non-crystalline SiO<sub>2</sub> with 4.1 surface OH groups per square nanometer, reaction O-[C6H15Si]* + MoO2Cl2 → O-MoOCl2(O[C6H15Si])* at a full inhibitor layer of butyl(dimethylamino)dimethylsilane (bound by SiMe2(nBu)(NMe2) + H* → SiC6H15* + C2H7N; 2.1 per nm²), less one molecule per cell,, 1.45 nm² surface unit cell
functional: optB88-vdW//r2SCAN+rVV10
remark: not checked against measurements; an unconfirmed saddle; one patch of a glass that a learned potential made; the slab has a lower form
saddle-point energy relative to the isolated reactants: 0.72 eV
barrier height measured from the adsorbed state: 1.47 eV